First-principles data

formula	symmetry	method	density [g/cm³]	mean distance to the nearest neighbour [Å]	lattice constant a [Å]	lattice constant c [Å]	mean distance from the Ga site to its 6 nearest neighbours [Å]
tetragonal Ba2GaAgO4	P4/mmm, #123	HSE	6.506	2.182	3.948	8.453	2.046